DFT results

Calculations on TaMoN2 [Pmm2] with r²SCAN (remark: doubtful: it includes the strain energy of another functional's geometry) yield a heat of formation of -0.90 eV/atom.

Calculations on the magnesium mercury zinc oxide MgHgZnO3 [P3m1] with GGA-PBE (remark: doubtful: it includes the strain energy of another functional's geometry) yield a heat of formation of -1.36 eV/atom.

Measurements on SnO2 (rutile, P42/mnm) find a formation enthalpy of -138.8 kcal/mol, or -2.006 eV/atom. With GGA-PBEsol, we obtain for the tin oxide SnO2 [R32] (remark: doubtful: it includes the strain energy of another functional's geometry) a heat of formation of -1.29 eV/atom.

With MACE-MPA-0 (machine-learned potential), we obtain for As1 Br1 Hg1 Zn1 [R3m] a heat of formation of -0.25 eV/atom.

With r²SCAN, we obtain for S5 Se1 Zn6 [P3m1] a heat of formation of -0.96 eV/atom.

Calculations on intermetallic PtAu [Fd-3m] with PET-OMAD-S (machine-learned potential) yield a heat of formation of 0.04 eV/atom.

With GGA-PBE, we obtain for Ba4 Hf1 O12 Ti2 Zr1 [Amm2] a heat of formation of -3.20 eV/atom.

With LDA, we obtain for C2 S4 Zn1 [P21/c] (remark: doubtful: it includes the strain energy of another functional's geometry) a heat of formation of 0.04 eV/atom.

With GGA-PBEsol, we obtain for Cu2Pt3 [P-3m1] a heat of formation of 0.18 eV/atom.

With PET-OMat-S (machine-learned potential), we obtain for the yttrium gallium aluminum nitride YGaAlN3 [Cm] a heat of formation of -1.16 eV/atom.

Calculations on Co2NiSn [F-43m] with LDA yield a heat of formation of 0.02 eV/atom.

Experimentally, Ag1 N1 O3 (Pbca) has a formation enthalpy of -123.1 kJ/mol (298 K). With PBEsol+D3(BJ), we obtain for Ag1 N1 O3 [R3m] (remark: doubtful: it includes the strain energy of another functional's geometry) a heat of formation of -0.28 eV/atom.

With PET-MAD-S 1.6 (machine-learned potential), we obtain for ordered SnSe0.5Te1.5 [Pm] a heat of formation of -0.18 eV/atom.

With GGA-PBE, we obtain for Ta2NbBiO10 [Pm] a heat of formation of -2.23 eV/atom.

With AM05, we obtain for the silver zinc tin hydride Ag2ZnSnH8 [P3m1] (remark: doubtful: it includes the strain energy of another functional's geometry) a heat of formation of 0.49 eV/atom.

With PET-OMat-S (machine-learned potential), we obtain for InBAl2N4 [Pm] a heat of formation of -0.72 eV/atom.

With GGA-PBE, we obtain for ordered ZnSe0.25Te0.75 [P3m1] (remark: doubtful: it includes the strain energy of another functional's geometry) a heat of formation of -0.50 eV/atom.

Calculations on Ge3 Ni2 Pt2 Si1 [Pm] with GGA-PBEsol yield a heat of formation of -0.50 eV/atom.

With PBE+U, we obtain for the cesium manganese palladium fluoride Cs4MnPd3F12 [R-3m] a heat of formation of -2.33 eV/atom.

With SevenNet-0 (machine-learned potential), we obtain for Ge2 Se1 Sn4 Te5 [P3m1] a heat of formation of -0.26 eV/atom.

Calculations on the niobium tungsten titanium oxide Nb2WTiO8 [Pm] with LDA (remark: doubtful: it includes the strain energy of another functional's geometry) yield a heat of formation of -2.84 eV/atom.

Calculations on Cd1 S1 Se1 Zn1 [Cm] with PET-OMat-S (machine-learned potential) yield a heat of formation of -0.68 eV/atom.

Calculations on the lead mercury tin oxide PbHg2SnO5 [P3m1] with LAK (remark: doubtful: it includes the strain energy of another functional's geometry) yield a heat of formation of -0.81 eV/atom.

Calculations on the tungsten tin selenide WSnSe4 [P3m1] with rVV10 yield a heat of formation of -0.15 eV/atom.